Simulation summary

[r2SCAN+rVV10] amorphous-phase SiO2, θ(F) = 4.1 nm⁻², etch step (*O)2SiF2 + F(g) → (*O)SiF3 + *O• (F• breaking the Si-O back bond, from the Si side), initial bond lengths at one Si site: Si–F 1.56 and 1.58 Å, Si–O 1.60 and 1.61 Å, cell area 1.45 nm² (remark: one patch of a glass that a learned potential made; one site of one small amorphous model; the surface is metastable, as it has a lower form): length of the new Si-F bond in the product = 1.56 Å
[r2SCAN+rVV10] H-terminated Si(111) (one H per surface Si atom), etch step (*Si)3SiBr + HF(g) → (*Si)2SiBrF + *SiH (HF breaking the Si-Si back bond), 1.15 nm² surface cell (remark: other bonds change too): length of the new Si-F bond in the product = 1.62 Å, length of the new Si-H bond in the product = 1.51 Å